Computed values

compound, space group, case, method, remark, result
ordered MoS1.5Te0.5, P2/m, -, r2SCAN+D3(BJ), -, computed bandgap 0.58 eV
VPt8, I4/mmm, "(110) surface, 17.6 Å film", r2SCAN+D3(BJ)-ATM+SOC, doubtful: it includes the strain energy of another functional's geometry, surface energy 2.14 J/m²
Ag4Sn, I4/m, -, r2SCAN, -, average volume per atom 18.5 A^3/atom
PtNiO3 (11-20), R-3, 5.1 Å slab, r2SCAN+rVV10, not the ground state, net spin moment 0.51 Bohr magnetons per atom